Calculated properties

Q: What does hybrid DFT (HSE06) give for a vacancy on the Si sublattice neighboring antisite C on the Si sublattice in 4H-carborundum (hexagonal and quasi-cubic Si sites, net spin 0 μB at charge 0 and 1 μB at charge -1, metastable configuration at charge -1) (remark: the spin is unsure; may be a broken-symmetry spin state)?
A: The (0/-) defect level above the top of the valence band is 1.58 eV and the (0/-) defect level below the bottom of the conduction band is 1.56 eV.

Q: What does r2SCAN with HSE06 band edges give for a Sb dopant on a Si site in zircon (ZrSiO4) (remark: a charge may not be stable; the host's gap may be too narrow; this method missed its lab check)?
A: The (+/0) defect level above the top of the valence band is 3.69 eV, the (+/0) defect level below the bottom of the conduction band is 2.76 eV, the (0/-) defect level above the top of the valence band is 3.78 eV and the (0/-) defect level below the bottom of the conduction band is 2.66 eV.

Q: What does PBEsol on r2SCAN geometries give for molybdenum interstitial in amorphous Zn2SiO4 (averaged over cells with only the lowest-energy site of each counted) (remark: not checked against measurements; a learned potential made the glass)?
A: The (4+/3+) defect level above the top of the valence band is 0.98 eV.

Task: estimate the DD-RSH-CAM result for a Cr interstitial in rhombohedral yttrium oxide fluoride (R-3m) (remark: a lower state may be missing; less sure for a partly filled d or f shell; the host's gap may be too wide; this method missed its lab check).
Answer: (3+/2+) defect level above the top of the valence band 3.36 eV, (3+/2+) defect level below the bottom of the conduction band 5.17 eV, (2+/+) defect level above the top of the valence band 6.35 eV and (2+/+) defect level below the bottom of the conduction band 2.17 eV